First-principles data

Task: estimate the r2SCAN+rVV10 result for the reaction Mo(cht)(CO)3 → Mo(cht)(CO)2* + CO (Mo(cht)(CO)3 = tricarbonyl(cycloheptatriene)molybdenum) at a full inhibitor layer of trimethoxy(propyl)silane (bound by Si(nPr)(OMe)3 + H* → SiC5H13O2* + CH4O; 2.8 per nm²) on a-SiO₂ with a surface OH coverage of 4.1 per nm² (surface cell area 1.45 nm²) (remark: not checked against measurements; a structure isn't fully relaxed; from a constrained structure, not a true saddle; one patch of a glass that a learned potential made; the slab has a lower form).
Answer: transition-state energy (relative to the separated reactants) 4.11 eV, activation barrier (from the adsorbed state) 4.71 eV and shift of the transition-state energy by the inhibitor (inhibited less uninhibited surface, each at its best site) 3.44 eV

Q: What does PBEsol give for an atomic N adsorbate on the (0001)-oriented surface of ruthenium (P6₃/mmc) (stepped (011̄9), unreconstructed, step type: A (close-packed, square microfacet), step sequence: alternating A/B, avg. terrace width: 10.5 Å, N line density: 1 per 8.1 Å of step, N site: step, bonded neighbors: 2 Ru (step edge) + 2 Ru (step foot)) (remark: not checked against measurements; on a coarse k-mesh; may be a saddle)?
A: The energy above its best site at the step is 0.63 eV.

Task: estimate the LAK on r2SCAN geometries result for an In atom (bonded to 5 O at 2.06 to 2.24 Å) in amorphous InGaZnO4 of low density (4.75 g/cm³) (defect-free, quenched sample 4) (remark: such values missed their lab check, which had only other elements; a learned potential made the glass).
Answer: quadrupole coupling C_Q of ¹¹⁵In -136 MHz